bare Ru(0001) vs. a-SiO2 (4.1 OH/nm²), initial uptake of (2,4-dimethylpentadienyl)(ethylcyclopentadienyl)ruthenium after the inhibitor 3-hexyne (100 Pa; a layer with a one-molecule gap in each cell wherever it stays), partial pressure of the precursor: 10 Pa by transition-state theory on rev-vdW-DF2//r2SCAN+rVV10 (no better than guessing on published processes) (remark: this method missed its lab check on sticking probabilities; first steps on ideal surfaces, not a film's selectivity; one patch of a glass that a learned potential made; the limits are for a further step that takes 1 s or no time; the slab has a lower form; this approach missed its lab check on selectivity; uptake on Ru(0001) is rough; uptake on SiO2 is rough) → lower bound on the orders of magnitude by which uptake is faster on Ru(0001) than on SiO2 at 150 °C -14.4, upper bound of log_10(r_Ru(0001)/r_SiO2), r = uptake rate, at 150 °C -5.0